K3Bi3TiS8 (R-3m) by r²SCAN+rVV10 → Ti–S nearest-neighbor distance 2.49 Å, Bi–S nearest-neighbor distance 2.80 Å, K–S nearest-neighbor distance 3.11 Å
EuPdPt (Imma, No. 74) by DFT-r2SCAN → nearest-neighbour Pt–Pt distance 2.73 Å, Pd–Pt nearest-neighbor distance 2.74 Å, Eu–Pt nearest-neighbor distance 3.20 Å
Ni2Pt (C2/m, No. 12) by DFT-r2SCAN → nearest-neighbour Ni–Ni distance 2.51 Å, Ni–Pt nearest-neighbor distance 2.53 Å
Mn2O(PO4) (P-1, No. 2) by r²SCAN+U → P–O nearest-neighbor distance 1.52 Å, Mn–O nearest-neighbor distance 1.90 Å
Cs3CuCd2F9 (C2/m, No. 12) by DFT-r2SCAN → Cu–F nearest-neighbor distance 1.91 Å, Cd–F nearest-neighbor distance 2.23 Å, Cs–F nearest-neighbor distance 3.05 Å
RuBi4Br2 (C2/m, No. 12) by r²SCAN+rVV10 → Ru–Bi nearest-neighbor distance 2.76 Å, Bi–Br nearest-neighbor distance 2.96 Å
Ba3BiRh2O9 (P-3m1) by DFT-r2SCAN → Rh–O nearest-neighbor distance 1.97 Å, Bi–O nearest-neighbor distance 2.24 Å, Ba–O nearest-neighbor distance 2.89 Å
Pd3CuGa4 (R3, No. 146) by DFT-r2SCAN → Pd–Ga nearest-neighbor distance 2.52 Å, Cu–Ga nearest-neighbor distance 2.53 Å
YCo4Si (Cmmm) by DFT-r2SCAN → nearest-neighbour Co–Co distance 2.40 Å, Co–Si nearest-neighbor distance 2.49 Å, Y–Co nearest-neighbor distance 2.79 Å
CsLu2F7 (Cmmm, No. 65) by DFT-r2SCAN → Lu–F nearest-neighbor distance 2.16 Å, Cs–F nearest-neighbor distance 3.04 Å
Cs3Br2Cl (Immm, No. 71) by r²SCAN+rVV10 → Cs–Cl nearest-neighbor distance 3.48 Å, Cs–Br nearest-neighbor distance 3.57 Å
Cs3CaF7 (Cm, No. 8) by DFT-r2SCAN → nearest-neighbour F–F distance 1.95 Å, Ca–F nearest-neighbor distance 2.20 Å, Cs–F nearest-neighbor distance 2.86 Å